Calculated properties

Q: What does r²SCAN+U give for Zn4FeScO7 (zinc iron scandium oxide) (P3m1, No. 156)?
A: The net magnetic moment μ is 0.00 μB per atom.

Q: What does DFT-r2SCAN give for TlCu3Ga4O12 (thallium copper gallium oxide) (C2/m, No. 12)?
A: The net magnetic moment μ is 0.00 μB per atom.

Task: estimate the DFT-r2SCAN result for Mg2ScRuO6 (magnesium scandium ruthenium oxide) (P-1, No. 2).
Answer: net magnetic moment μ 0.00 μB per atom

Q: What does r²SCANh give for CuRhO(PO4) (C2/c)?
A: The net magnetic moment μ is 0.00 μB per atom.

Task: estimate the DFT-r2SCAN result for TiMo4As4 (titanium molybdenum arsenide) (Cm, No. 8).
Answer: net magnetic moment μ 0.00 μB per atom

Task: estimate the r²SCAN+rVV10 result for lanthanum yttrium sulfide (Cmc21, No. 36).
Answer: net magnetic moment μ 0.00 μB per atom

Q: What does r²SCAN+rVV10 give for BaFe2Te4 (barium iron telluride) (I4/m, No. 87)?
A: The net magnetic moment μ is 0.00 μB per atom.

Task: estimate the r²SCAN+D3 result for Hg5Br3Cl (Cm, No. 8).
Answer: net magnetic moment μ 0.00 μB per atom